DFT results

AgCu3In2 (Amm2, no. 38) by MACE-MPA-0 (machine-learned potential) => energy of formation 0.06 eV/atom
TiNbC2 (P4/mmm) by PBEsol => energy of formation -0.81 eV/atom
ZrTi2VSi8 (Pmm2, no. 25) by rSCAN => energy of formation -0.49 eV/atom
ordered Zr0.5Ti0.5Si (Pmc21, no. 26) by PBE (remark: doubtful: it includes the strain energy of another functional's geometry) => energy of formation -0.83 eV/atom
CsPdFeF5 (Imma) by PBE+U => energy of formation -2.36 eV/atom
NbMoN2 (P3m1, no. 156) by PET-OMat-S (machine-learned potential) => energy of formation -0.46 eV/atom
ordered MoSe0.25Te1.75 (P3m1, no. 156) by rVV10 => energy of formation -0.22 eV/atom
HfSiO4 (F222) by SevenNet-0+D3(BJ) (machine-learned potential) => energy of formation -3.06 eV/atom; vs experiment: HfSiO4 (hafnon (zircon structure), I41/amd): formation enthalpy -2050.6 kJ/mol (298 K, drop solution calorimetry)
B8N7P (Fmm2) by PBEsol (remark: doubtful: it includes the strain energy of another functional's geometry) => energy of formation -0.89 eV/atom
InGa2P3 (P3m1, no. 156) by PBEsol => energy of formation -0.30 eV/atom
MgTaNbO6 (P-421m, no. 113) by r2SCAN => energy of formation -3.05 eV/atom
Nd2ZnO4 (I4/mmm, no. 139) by PBE => energy of formation -2.61 eV/atom
ZrCo3B2 (P6/mmm, no. 191) by PBE => energy of formation -0.55 eV/atom
H2NiO2 (P3m1, no. 156) by SCAN (remark: not the ground state; doubtful: it includes the strain energy of another functional's geometry) => energy of formation -0.94 eV/atom; vs experiment: H2NiO2 (P-3m1): formation enthalpy -529.7 kJ/mol (298 K)
TaSbO5 (I4mm, no. 107) by LDA => energy of formation -2.19 eV/atom
HfZr2WC4 (Cm, no. 8) by PBEsol => energy of formation -0.74 eV/atom